| Compound | Symmetry | System | Method | Remark | Result |
|---|---|---|---|---|---|
| monoclinic HfO2 | P21/c | interstitial O, charge 0, on the O site with 3 Hf at 2.04 to 2.14 Å | r²SCAN | - | 2-atom average QTAIM charge for the lower-valued of 2 kinds of O site 2.6 Å from the defect centre -1.35 e; partial charge q from Bader analysis of one O atom 2.6 Å away from the defect center, the higher in signed value of 2 types there -1.29 e; Bader charge of one O atom 2.7 Å from the defect center -1.29 e; Bader charge of one O atom 2.8 Å from the defect center -1.35 e; Bader charge of one O atom 2.9 Å from the defect center -1.35 e; Bader charge of one O atom 3.1 Å from the defect center -1.36 e |
| α-cristobalite SiO2(101) with 4.9 single silanols per nm² | - | O atom (in C7H9O2Si; bonded to C and Si; accepting an H bond from O) of the adsorbed product of the step O-SiPh(OMe)2* + H2O → O-SiPh(OH)(OMe)* + MeOH (earlier: SiPh(OMe)3 binds at O-H and loses OMe as MeOH), coverage 0.61 per nm² | r2SCAN on r2SCAN+rVV10 geometries | the product may have lower forms | Bader effective charge of oxygen in the ground state -1.39 e; Bader atomic charge q(O) in the core-hole final state, hole charge counted -0.79 e; ΔN$_{Bader}$ of the adsorbate (core-hole state minus ground state, overestimates charge transfer) 0.10 |
| clean α-Al$_2$O$_3$(0001) slab | - | surface O atom (bonded to 5 Al; 2.2 Å below the adsorbate-free surface's top heavy atom; one of 2 alike) beside the adsorbed product of the step HfCl4 → HfCl3* + Cl*, adsorbed at an areal density of 0.73/nm² | r2SCAN on r2SCAN+rVV10 geometries | the product may have lower forms | Bader effective charge of oxygen in the ground state -1.70 e; Bader atomic charge q(O) in the core-hole final state, hole charge counted -0.99 e; full span of initial-state O 1s XPS shifts within the set of like atoms (highest − lowest) 0.12 eV |
| bare monoclinic ZrO2(001) | - | surface O atom (bonded to 4 Zr; 2.6 Å below the surface's top heavy atom; one of 4 alike) | r2SCAN on r2SCAN+rVV10 geometries | the surface is metastable, as it has a lower form | Bader effective charge of oxygen in the ground state -1.33 e; Bader atomic charge q(O) in the core-hole final state, hole charge counted -0.83 e |
| a-InGaZnO$_4$ with OH coverage of 6.9 nm⁻² | - | O atom (in AlClHO; bonded to H and Al, and to Zn of the surface) of the adsorbed product of the step O-AlCl2* + H2O → O-AlCl(OH)* + HCl (earlier: AlCl3 monomer binds at O-H and loses Cl as HCl), adsorbed at an areal density of 0.86/nm² | r2SCAN on r2SCAN+rVV10 geometries | one small patch, and a learned potential made the glass; the surface is metastable, as it has a lower form; the product may have lower forms | Bader effective charge of oxygen in the ground state -1.44 e; Bader atomic charge q(O) in the core-hole final state, hole charge counted -1.04 e; ΔN$_{Bader}$ of the adsorbate (core-hole state minus ground state, overestimates charge transfer) 0.19 |
| β-Si3N4(0001) with 6.0 NH2 and 6.0 NH per nm² | - | O atom (in O2; bonded to O, and to Si of the surface; accepting an H bond from N) of reacted O3 (split into O2 (on Si) and H2NO (with NH2 from the slab, with no bond to the surface)), coverage 0.67 per nm² | r2SCAN on r2SCAN+rVV10 geometries | other products may be lower | Bader effective charge of oxygen in the ground state -0.78 e |